orthorhombic Ba1 Ge1 Ra1 (Pnma, No. 62) by HSE06 hybrid DFT -> theoretical lowest direct bandgap 0.40 eV, D_calc 5.82 g/cm^3
chalcocyanite (CuSO₄) by r2SCANh -> theoretical lowest direct bandgap 2.94 eV, D_calc 3.92 g/cm^3 [measured: density = 3.902 g/cm³ (chalcocyanite, synthetic, from X-ray cell)]
TlBaInThTe5 (Cmc21) by HSE06 hybrid DFT -> theoretical lowest direct bandgap 1.54 eV
orthorhombic As1 Fe4 K1 Te3 (Amm2, No. 38) by r2SCAN+rVV10 -> theoretical lowest direct bandgap 0.29 eV